Calculated properties

Q: What does r²SCAN ΔSCF on r²SCAN+rVV10 geometries give for a surface Al atom (bonded to 5 O; 1.4 Å below the adsorbate-free surface's top heavy atom) beside intact adsorbed NbCl5 on hydroxylated α-Al<sub>2</sub>O<sub>3</sub>(0001) termination with 15.3 μ-OH/nm² (adsorbate coverage of 0.73 per nm²) (remark: its lab check passed, but had no case like this; a bond of the surface opens)?
A: The Al 2p3/2 CLS relative to the substrate component is 0.43 eV, the initial-state contribution to the Al 2p3/2 core-level shift relative to the substrate peak is 0.30 eV and the final-state contribution to the Al 2p3/2 core-level shift relative to the substrate peak is 0.13 eV.